Formula & Symmetry & Functional & Number of electrons in occupied 6s states per Pb atom & Centre of gravity of the occupied Pb 6s states with respect to the top of the valence band [eV] & Number of electrons in occupied 6p states per Pb atom & Centre of gravity of the occupied Pb 6p states with respect to the top of the valence band [eV] & Number of electrons in occupied 2p states per C atom & Centre of gravity of the occupied C 2p states with respect to the top of the valence band [eV] \\
\hline
lead cyanamide & Pnma, No. 62 & r2SCAN+rVV10 & 1.8 & -6.30 & 1.1 & -3.97 & 1.9 & -4.98 \\